- CoNi7 (space group P-6m2): r²SCAN imaginary part of the interband dielectric function at 0.5 eV 58, imaginary part of the interband dielectric function at 0.75 eV 33, imaginary part of the interband dielectric function at 1 eV 33, imaginary part of the interband dielectric function at 1.25 eV 36, imaginary part of the interband dielectric function at 1.5 eV 34, imaginary part of the interband dielectric function at 2 eV 24